AuCN (R3m) by r²SCAN+D3(BJ) => effective mass of electrons 0.42 m0
magnesium niobium vanadium oxide MgNbVO6 (Cm) by PBEsol (remark: doubtful) => effective mass of electrons 2.10 m0
cesium palladium sulfide Cs2PdS2 (Cmc21) by OFR2 => effective mass of electrons 1.01 m0
C4H9N7 (P21/m), at 2 gigapascals by r²SCAN+D3(BJ) (remark: doubtful) => effective mass of electrons 2.96 m0
yttrium zinc tin oxide Y2ZnSnO6 (C2/m), at the lattice parameters of Y2ZnPtO6 by HSE06 => effective mass of electrons 0.43 m0
NaAgZn2F6 (P4/mmm) by SG4 => effective mass of electrons 0.50 m0
C5H5FIN (P21/m) by rVV10 => effective mass of electrons 2.02 m0
Sn4S3Se (Amm2), at 1.5 gigapascals by rev-vdW-DF2 (remark: doubtful: the gap is so narrow that the bands may be inverted) => effective mass of electrons 0.18 m0